| Compound | Symmetry | System | Theory | Seebeck coefficient with 10²¹ holes per cm³ at 600 K by AMSET [μV/K] |
|---|---|---|---|---|
| cubic K<sub>2</sub>RbP | Fm-3m | temperature: 600, carriers: holes, doping: 21 | AMSET in r2SCAN with spin-orbit coupling | 226 |